First-principles data

With r2SCAN + a Boltzmann size-effect model, we obtain for body-centered cubic V ((110) single crystal, transport along [1-11], fully diffuse surface scattering (p = 0)) (remark: not checked against measurements; the mean free path is too short for Boltzmann transport to be reliable) a 295 K resistivity of a square nanowire, 5 nm × 5 nm cross-section of 35.4 uOhm cm, a 295 K resistivity of a square nanowire, 10 nm × 10 nm cross-section of 32.3 uOhm cm and a 295 K resistivity of a square nanowire, 20 nm × 20 nm cross-section of 30.9 uOhm cm. Calculations on B2CoW2 (space group Immm) ((001) single crystal, transport along [100], fully diffuse surface scattering (p = 0)) with r2SCAN + a Boltzmann size-effect model (remark: not checked against measurements; its bulk resistivity comes from a calculation that missed its lab check) yield a 295 K resistivity of a square nanowire, 5 nm × 5 nm cross-section of 38.4 uOhm cm, a 295 K resistivity of a square nanowire, 10 nm × 10 nm cross-section of 27.9 uOhm cm and a 295 K resistivity of a square nanowire, 20 nm × 20 nm cross-section of 22.7 uOhm cm. With r2SCAN + a Boltzmann size-effect model, we obtain for CHf2Pb (space group P6_3/mmc) ((11-20)-oriented single crystal, current in the (11-20) plane at 90° to [1-100], completely diffuse boundary scattering at the surfaces) (remark: not checked against measurements; its bulk resistivity comes from a calculation that missed its lab check) a 295 K resistivity of a square nanowire, 5 nm × 5 nm cross-section of 129 uOhm cm, a 295 K resistivity of a square nanowire, 10 nm × 10 nm cross-section of 91.0 uOhm cm and a 295 K resistivity of a square nanowire, 20 nm × 20 nm cross-section of 71.2 uOhm cm. Calculations on MoPt (space group Pmma) (averaged over orientations, single crystal with fully diffuse surfaces) with RPBE + a Boltzmann size-effect model (remark: not checked against measurements; its bulk resistivity comes from a calculation that missed its lab check) yield a 295 K resistivity of a square nanowire, 5 nm × 5 nm cross-section of 51.3 uOhm cm, a 295 K resistivity of a square nanowire, 10 nm × 10 nm cross-section of 38.6 uOhm cm, a 295 K resistivity of a square nanowire, 20 nm × 20 nm cross-section of 32.3 uOhm cm and a 295 K resistivity of a square nanowire, 50 nm × 50 nm cross-section of 28.8 uOhm cm. With PBEsol + a Boltzmann size-effect model, we obtain for AuCu3-type YIn3 (space group Pm-3m) (averaged over orientations, single crystal with fully diffuse surfaces) (remark: not checked against measurements; its bulk resistivity comes from a calculation that missed its lab check) a 295 K resistivity of a square nanowire, 5 nm × 5 nm cross-section of 34.6 uOhm cm, a 295 K resistivity of a square nanowire, 10 nm × 10 nm cross-section of 23.5 uOhm cm, a 295 K resistivity of a square nanowire, 20 nm × 20 nm cross-section of 17.8 uOhm cm and a 295 K resistivity of a square nanowire, 50 nm × 50 nm cross-section of 14.5 uOhm cm. Calculations on L12 Ir3Ta ((111)-oriented single crystal, current in the (111) plane at 90° to [10-1], completely diffuse boundary scattering at the surfaces) with r2SCAN + a Boltzmann size-effect model (remark: not checked against measurements; its bulk resistivity comes from a calculation that missed its lab check) yield a 295 K resistivity of a square nanowire, 5 nm × 5 nm cross-section of 34.0 uOhm cm, a 295 K resistivity of a square nanowire, 10 nm × 10 nm cross-section of 21.2 uOhm cm and a 295 K resistivity of a square nanowire, 20 nm × 20 nm cross-section of 14.6 uOhm cm. Calculations on NiAs-type BiNi (space group P6_3/mmc) ((10-11)-oriented single crystal, current in the (10-11) plane at 90° to [-12-10], completely diffuse boundary scattering at the surfaces) with r2SCAN + a Boltzmann size-effect model (remark: not checked against measurements; its bulk resistivity comes from a calculation that missed its lab check) yield a 295 K resistivity of a square nanowire, 5 nm × 5 nm cross-section of 33.4 uOhm cm, a 295 K resistivity of a square nanowire, 10 nm × 10 nm cross-section of 22.1 uOhm cm and a 295 K resistivity of a square nanowire, 20 nm × 20 nm cross-section of 16.4 uOhm cm. With r2SCAN + a Boltzmann size-effect model, we obtain for CsCl-type AlSc ((111) single crystal, transport along [10-1], fully diffuse surface scattering (p = 0)) (remark: not checked against measurements; its bulk resistivity comes from a calculation that missed its lab check) a 295 K resistivity of a square nanowire, 5 nm × 5 nm cross-section of 49.6 uOhm cm, a 295 K resistivity of a square nanowire, 10 nm × 10 nm cross-section of 32.2 uOhm cm and a 295 K resistivity of a square nanowire, 20 nm × 20 nm cross-section of 23.1 uOhm cm. Calculations on B19 IrW ((111)-oriented single crystal, current in the (111) plane at 90° to [1-10], completely diffuse boundary scattering at the surfaces) with r2SCAN + a Boltzmann size-effect model (remark: not checked against measurements; its bulk resistivity comes from a calculation that missed its lab check) yield a 295 K resistivity of a square nanowire, 5 nm × 5 nm cross-section of 28.7 uOhm cm, a 295 K resistivity of a square nanowire, 10 nm × 10 nm cross-section of 20.1 uOhm cm and a 295 K resistivity of a square nanowire, 20 nm × 20 nm cross-section of 15.7 uOhm cm. With r2SCAN + a Boltzmann size-effect model, we obtain for B3Ru2 (space group P6_3/mmc) ((0001) single crystal, transport along [11-20], fully diffuse surface scattering (p = 0)) (remark: not checked against measurements; its bulk resistivity comes from a calculation that missed its lab check) a 295 K resistivity of a square nanowire, 5 nm × 5 nm cross-section of 18.0 uOhm cm, a 295 K resistivity of a square nanowire, 10 nm × 10 nm cross-section of 11.4 uOhm cm and a 295 K resistivity of a square nanowire, 20 nm × 20 nm cross-section of 7.99 uOhm cm. Calculations on Si3W5 (space group I4/mcm) ((001) single crystal, transport along [100], fully diffuse surface scattering (p = 0)) with r2SCAN + a Boltzmann size-effect model (remark: not checked against measurements; its bulk resistivity comes from a calculation that missed its lab check) yield a 295 K resistivity of a square nanowire, 5 nm × 5 nm cross-section of 75.2 uOhm cm, a 295 K resistivity of a square nanowire, 10 nm × 10 nm cross-section of 59.2 uOhm cm and a 295 K resistivity of a square nanowire, 20 nm × 20 nm cross-section of 51.6 uOhm cm. With r2SCAN + a Boltzmann size-effect model, we obtain for CaCu5-type Cu5Sr ((0001)-oriented single crystal, current in the (0001) plane at 90° to [11-20], completely diffuse boundary scattering at the surfaces) (remark: not checked against measurements; its bulk resistivity comes from a calculation that missed its lab check) a 295 K resistivity of a square nanowire, 5 nm × 5 nm cross-section of 44.2 uOhm cm, a 295 K resistivity of a square nanowire, 10 nm × 10 nm cross-section of 28.9 uOhm cm and a 295 K resistivity of a square nanowire, 20 nm × 20 nm cross-section of 20.9 uOhm cm. Calculations on Au3Zr (space group Pmmn) ((010) surface on top, current in-plane and orthogonal to [100], single-crystal, purely diffuse surfaces, a the shorter of the a and b axes) with r2SCAN + a Boltzmann size-effect model (remark: not checked against measurements; its bulk resistivity comes from a calculation that missed its lab check) yield a 295 K resistivity of a square nanowire, 5 nm × 5 nm cross-section of 78.3 uOhm cm, a 295 K resistivity of a square nanowire, 10 nm × 10 nm cross-section of 60.1 uOhm cm and a 295 K resistivity of a square nanowire, 20 nm × 20 nm cross-section of 50.9 uOhm cm. Calculations on Heusler Ag2InLi (space group Fm-3m) ((110) single crystal, transport along [1-10], fully diffuse surface scattering (p = 0)) with r2SCAN + a Boltzmann size-effect model (remark: not checked against measurements; its bulk resistivity comes from a calculation that missed its lab check) yield a 295 K resistivity of a square nanowire, 5 nm × 5 nm cross-section of 27.3 uOhm cm, a 295 K resistivity of a square nanowire, 10 nm × 10 nm cross-section of 17.1 uOhm cm and a 295 K resistivity of a square nanowire, 20 nm × 20 nm cross-section of 11.9 uOhm cm. Calculations on D022-Ga3Ti ((100)-oriented single crystal, current in the (100) plane at 90° to [010], completely diffuse boundary scattering at the surfaces) with r2SCAN + a Boltzmann size-effect model (remark: not checked against measurements; its bulk resistivity comes from a calculation that missed its lab check) yield a 295 K resistivity of a square nanowire, 5 nm × 5 nm cross-section of 37.1 uOhm cm, a 295 K resistivity of a square nanowire, 10 nm × 10 nm cross-section of 25.2 uOhm cm and a 295 K resistivity of a square nanowire, 20 nm × 20 nm cross-section of 18.9 uOhm cm. Calculations on β-BW (space group Cmcm) ((010) single crystal, transport along [001], fully diffuse surface scattering (p = 0)) with r2SCAN + a Boltzmann size-effect model (remark: not checked against measurements; its bulk resistivity comes from a calculation that missed its lab check) yield a 295 K resistivity of a square nanowire, 5 nm × 5 nm cross-section of 22.5 uOhm cm, a 295 K resistivity of a square nanowire, 10 nm × 10 nm cross-section of 16.6 uOhm cm and a 295 K resistivity of a square nanowire, 20 nm × 20 nm cross-section of 13.6 uOhm cm. Calculations on C15 Al2Ca ((111)-oriented single crystal, current in the (111) plane at 90° to [10-1], completely diffuse boundary scattering at the surfaces) with r2SCAN + a Boltzmann size-effect model (remark: not checked against measurements; its bulk resistivity comes from a calculation that missed its lab check) yield a 295 K resistivity of a square nanowire, 5 nm × 5 nm cross-section of 32.9 uOhm cm, a 295 K resistivity of a square nanowire, 10 nm × 10 nm cross-section of 21.0 uOhm cm and a 295 K resistivity of a square nanowire, 20 nm × 20 nm cross-section of 15.1 uOhm cm. Calculations on OsSi (space group Pm-3m) ((110) top surface, current in that plane and perpendicular to [001], single crystal with fully diffuse surfaces) with r2SCAN + a Boltzmann size-effect model (remark: not checked against measurements; its bulk resistivity comes from a calculation that missed its lab check) yield a 295 K resistivity of a square nanowire, 5 nm × 5 nm cross-section of 39.2 uOhm cm, a 295 K resistivity of a square nanowire, 10 nm × 10 nm cross-section of 22.3 uOhm cm and a 295 K resistivity of a square nanowire, 20 nm × 20 nm cross-section of 13.6 uOhm cm. With r2SCAN with spin–orbit coupling + a Boltzmann size-effect model, we obtain for A15 Mo3Sn (space group Pm-3n) (single-crystalline, specularity parameter p = 0, average over crystal orientations) (remark: not checked against measurements; its bulk resistivity comes from a calculation that missed its lab check) a 295 K resistivity of a square nanowire, 5 nm × 5 nm cross-section of 37.1 uOhm cm, a 295 K resistivity of a square nanowire, 10 nm × 10 nm cross-section of 27.2 uOhm cm, a 295 K resistivity of a square nanowire, 20 nm × 20 nm cross-section of 22.4 uOhm cm and a 295 K resistivity of a square nanowire, 50 nm × 50 nm cross-section of 19.8 uOhm cm. With r2SCAN + a Boltzmann size-effect model, we obtain for B2Mo3 (space group P4/mbm) ((100) single crystal, transport along [001], fully diffuse surface scattering (p = 0)) (remark: not checked against measurements; its bulk resistivity comes from a calculation that missed its lab check) a 295 K resistivity of a square nanowire, 5 nm × 5 nm cross-section of 51.3 uOhm cm, a 295 K resistivity of a square nanowire, 10 nm × 10 nm cross-section of 39.2 uOhm cm and a 295 K resistivity of a square nanowire, 20 nm × 20 nm cross-section of 33.0 uOhm cm. With r2SCAN + a Boltzmann size-effect model, we obtain for Mo (space group Im-3m) ((110) top surface, current in that plane and perpendicular to [1-11], single crystal with fully diffuse surfaces) (remark: not checked against measurements) a 295 K resistivity of a square nanowire, 5 nm × 5 nm cross-section of 17.4 uOhm cm, a 295 K resistivity of a square nanowire, 10 nm × 10 nm cross-section of 11.3 uOhm cm and a 295 K resistivity of a square nanowire, 20 nm × 20 nm cross-section of 8.23 uOhm cm. Calculations on C49 Si2Ti ((110) single crystal, transport along [001], fully diffuse surface scattering (p = 0)) with r2SCAN + a Boltzmann size-effect model (remark: not checked against measurements; its bulk resistivity comes from a calculation that missed its lab check) yield a 295 K resistivity of a square nanowire, 5 nm × 5 nm cross-section of 42.4 uOhm cm, a 295 K resistivity of a square nanowire, 10 nm × 10 nm cross-section of 27.6 uOhm cm and a 295 K resistivity of a square nanowire, 20 nm × 20 nm cross-section of 20.1 uOhm cm. Calculations on BLuNi4 (space group P6/mmm) ((11-20)-oriented single crystal, current in the (11-20) plane at 90° to [0001], completely diffuse boundary scattering at the surfaces) with r2SCAN + a Boltzmann size-effect model (remark: not checked against measurements; its bulk resistivity comes from a calculation that missed its lab check) yield a 295 K resistivity of a square nanowire, 5 nm × 5 nm cross-section of 71.6 uOhm cm, a 295 K resistivity of a square nanowire, 10 nm × 10 nm cross-section of 48.6 uOhm cm and a 295 K resistivity of a square nanowire, 20 nm × 20 nm cross-section of 36.9 uOhm cm. Calculations on B2LuRh3 (space group P6/mmm) (single-crystalline, specularity parameter p = 0, average over crystal orientations) with PBEsol + a Boltzmann size-effect model (remark: not checked against measurements; its bulk resistivity comes from a calculation that missed its lab check) yield a 295 K resistivity of a square nanowire, 5 nm × 5 nm cross-section of 119 uOhm cm, a 295 K resistivity of a square nanowire, 10 nm × 10 nm cross-section of 88.2 uOhm cm, a 295 K resistivity of a square nanowire, 20 nm × 20 nm cross-section of 72.9 uOhm cm and a 295 K resistivity of a square nanowire, 50 nm × 50 nm cross-section of 64.2 uOhm cm. With PBEsol + a Boltzmann size-effect model, we obtain for In3Pd2 (space group P-3m1) (single-crystalline, specularity parameter p = 0, average over crystal orientations) (remark: not checked against measurements; its bulk resistivity comes from a calculation that missed its lab check) a 295 K resistivity of a square nanowire, 5 nm × 5 nm cross-section of 39.5 uOhm cm, a 295 K resistivity of a square nanowire, 10 nm × 10 nm cross-section of 24.4 uOhm cm, a 295 K resistivity of a square nanowire, 20 nm × 20 nm cross-section of 16.6 uOhm cm and a 295 K resistivity of a square nanowire, 50 nm × 50 nm cross-section of 12.0 uOhm cm. Calculations on CrB-type YSi (space group Cmcm) ((101) top surface, current in that plane and perpendicular to [10-1], single crystal with fully diffuse surfaces) with r2SCAN + a Boltzmann size-effect model (remark: not checked against measurements; its bulk resistivity comes from a calculation that missed its lab check) yield a 295 K resistivity of a square nanowire, 5 nm × 5 nm cross-section of 127 uOhm cm, a 295 K resistivity of a square nanowire, 10 nm × 10 nm cross-section of 80.6 uOhm cm and a 295 K resistivity of a square nanowire, 20 nm × 20 nm cross-section of 57.8 uOhm cm. Calculations on AuInLi2 (space group F-43m) ((111)-oriented single crystal, current in the (111) plane at 90° to [10-1], completely diffuse boundary scattering at the surfaces) with r2SCAN + a Boltzmann size-effect model (remark: not checked against measurements; its bulk resistivity comes from a calculation that missed its lab check) yield a 295 K resistivity of a square nanowire, 5 nm × 5 nm cross-section of 27.5 uOhm cm, a 295 K resistivity of a square nanowire, 10 nm × 10 nm cross-section of 18.1 uOhm cm and a 295 K resistivity of a square nanowire, 20 nm × 20 nm cross-section of 13.3 uOhm cm. With r2SCAN + a Boltzmann size-effect model, we obtain for Ag5Sr (space group P6/mmm) ((11-20)-oriented single crystal, current in the (11-20) plane at 90° to [0001], completely diffuse boundary scattering at the surfaces) (remark: not checked against measurements; its bulk resistivity comes from a calculation that missed its lab check) a 295 K resistivity of a square nanowire, 5 nm × 5 nm cross-section of 41.2 uOhm cm, a 295 K resistivity of a square nanowire, 10 nm × 10 nm cross-section of 25.8 uOhm cm and a 295 K resistivity of a square nanowire, 20 nm × 20 nm cross-section of 17.7 uOhm cm. With r2SCAN + a Boltzmann size-effect model, we obtain for AgPt5Si (space group P4/mmm) ((101) single crystal, transport along [010], fully diffuse surface scattering (p = 0)) (remark: not checked against measurements; its bulk resistivity comes from a calculation that missed its lab check) a 295 K resistivity of a square nanowire, 5 nm × 5 nm cross-section of 32.1 uOhm cm, a 295 K resistivity of a square nanowire, 10 nm × 10 nm cross-section of 22.5 uOhm cm and a 295 K resistivity of a square nanowire, 20 nm × 20 nm cross-section of 17.4 uOhm cm. Calculations on Cu3Au-type Ir3Ti (single-crystalline, specularity parameter p = 0, average over crystal orientations) with r2SCAN with spin–orbit coupling + a Boltzmann size-effect model (remark: not checked against measurements; its bulk resistivity comes from a calculation that missed its lab check) yield a 295 K resistivity of a square nanowire, 5 nm × 5 nm cross-section of 31.4 uOhm cm, a 295 K resistivity of a square nanowire, 10 nm × 10 nm cross-section of 22.7 uOhm cm, a 295 K resistivity of a square nanowire, 20 nm × 20 nm cross-section of 18.3 uOhm cm and a 295 K resistivity of a square nanowire, 50 nm × 50 nm cross-section of 15.7 uOhm cm. Calculations on Al3Ru2 (space group I4/mmm) ((111) single crystal, transport along [1-10], fully diffuse surface scattering (p = 0)) with r2SCAN + a Boltzmann size-effect model (remark: not checked against measurements; its bulk resistivity comes from a calculation that missed its lab check) yield a 295 K resistivity of a square nanowire, 5 nm × 5 nm cross-section of 35.7 uOhm cm, a 295 K resistivity of a square nanowire, 10 nm × 10 nm cross-section of 21.1 uOhm cm and a 295 K resistivity of a square nanowire, 20 nm × 20 nm cross-section of 13.6 uOhm cm. Calculations on Ti2Rh (space group I4/mmm) ((101) top surface, current along [010], single crystal with fully diffuse surfaces) with r2SCAN + a Boltzmann size-effect model (remark: not checked against measurements; its bulk resistivity comes from a calculation that missed its lab check) yield a 295 K resistivity of a square nanowire, 5 nm × 5 nm cross-section of 38.1 uOhm cm, a 295 K resistivity of a square nanowire, 10 nm × 10 nm cross-section of 22.9 uOhm cm and a 295 K resistivity of a square nanowire, 20 nm × 20 nm cross-section of 15.2 uOhm cm.